Ti2Sn3S8Se2 (space group P3m1), neutral Sn-on-Ti antisite (site 2 of 2), 45-atom cell | rVV10 | calculated gap between filled and empty levels 0.000 eV
La$_{8}$AgCu$_{2}$(110) surface (space group C2/m, No. 12), 14.9 Å thick | N12 (remark: doubtful: it includes the strain energy of another functional's geometry) | surface energy 1.0 J/m²
Nb2WSi2 (space group P4/mbm) | DFT (r2SCAN) | formation energy -0.5 eV per atom
RhCoCuAl$_{3}$ (space group C2, No. 5), Au$_{Rh}$ defect, 1 out of 4 | vdW-DF-cx (remark: doubtful: it includes the strain energy of another functional's geometry) | substitution energy 1.6 eV
Ta3MoZn8 (space group P3m1), neutral Zn vacancy (site 2 of 4), 36-atom cell | PBEsol+DMFT | largest lasting moment of a d shell in the paramagnet 0.094 μB | largest instantaneous moment of a d shell 1.756 μB
Cd₂KRbAs₂ (space group P4mm), neutral Rb-on-K antisite, 24-site supercell | DFT (r2SCAN) | calculated widest gap near the Fermi level 0.603 eV | calculated gap between filled and empty levels 0.603 eV
ordered Mg$_{0.5}$Hg$_{0.5}$S (space group R-3m, No. 166), V$_{Mg}^{×}$ defect, 28-atom cell, μ$_{i}$ = μ$_{i}$(pure element) | MS1 (remark: doubtful: it includes the strain energy of another functional's geometry) | formation energy 6.2 eV
Ti10CuSb5 (space group C2), neutral Sb vacancy (next to 10 Ti), 32-atom cell, from the pure elements | mBEEF (remark: doubtful: it includes the strain energy of another functional's geometry) | formation energy 4.2 eV
Zr$_{6}$ON (space group P312, No. 149) | DFT (PBEsol) | calculated band gap 0.0 eV
SrCd$_{2}$SbBi (space group Cm, No. 8) | DFT (PBEsol) | density of states within about 0.4 eV of the Fermi level 0.071 states/eV per atom
Ga$_{4}$SnSb$_{2}$Te (space group I-42m, No. 121), Se$_{Te}$ defect, 1 out of 4 | DFT (r2SCAN) | calculated widest gap near the Fermi level 0.289 eV | calculated gap between filled and empty levels 0.289 eV
Sr$_{2}$ScNbO$_{6}$(010) surface (space group P2$_{1}$/c, No. 14), 11.4 Å thick | rev-vdW-DF2 | electron affinity 3.1 eV
InAlS$_{3}$ (space group Cmc2$_{1}$, No. 36), atomically thin sheet, number of layers: 2 | rVV10 | electron affinity 5.1 eV
In$_{5}$Al$_{2}$P$_{5}$Sb$_{2}$ (space group R3m, No. 160) | optB88-vdW (remark: doubtful: it includes the strain energy of another functional's geometry) | formation energy -0.2 eV per atom
VW$_{2}$MoSi$_{8}$ (space group P4/mmm, No. 123), Sb$_{Si}$ defect (next to 5 Si, 4 V and 1 W), 1 out of 32 | rev-vdW-DF2 | density of states within about 0.4 eV of the Fermi level 0.218 states/eV per atom
WIrO$_{6}$ (space group Fm-3m, No. 225), Mo$_{W}$ defect, 1 out of 4 | DFT (r2SCAN) (remark: doubtful) | spin polarisation near the Fermi level 20.57 % | net spin moment of the cell 5.242 μB | largest spin moment on one atom 0.537 μB
Zr$_{4}$NbAu$_{3}$ (space group P4/mmm, No. 123) | r2SCAN+D3(BJ)+SOC | density of states within about 0.4 eV of the Fermi level 1.040 states/eV per atom
Ag4MoWO8 (space group F-43m) | PET-OMat-S (machine-learned potential) | highest zone-centre vibration of the computed cell 841.4 cm⁻¹
Mg$_{2}$Pt$_{5}$Sb (space group Pbam, No. 55), Pb$_{Sb}$ defect, 1 out of 4 | DFT (r2SCAN) | lattice constant a 5.671 Å | lattice constant b 11.14 Å | lattice constant c 4.054 Å | mean distance from the doped site to its 12 nearest neighbours 2.890 Å | change in volume per atom 0.464 %
Y$_{8}$SiAs$_{4}$S$_{3}$ (space group R-3m, No. 166), Ne$_{i}^{×}$ defect, 32-atom cell, μ$_{i}$ = μ$_{i}$(pure element) | DFT (PBEsol) | formation energy 2.9 eV
Cu2ZnSiS4 (space group Pmn21) | hybrid DFT (HSE06) | formation energy -0.7 eV per atom
Ag$_{6}$ZnGa$_{5}$(010) surface (space group C2/m, No. 12), 8.7 Å thick | DFT (PBEsol) | work function 4.3 eV
Zn$_{3}$Se$_{2}$Te(010) surface (space group Cc, No. 9), 18.4 Å thick | HSE12 | calculated smallest direct gap 2.743 eV
NaCl-type SnSe, Pb$_{Sn}$ defect, 1 out of 16 | hybrid DFT (HSE06) | calculated gap between filled and empty levels 0.000 eV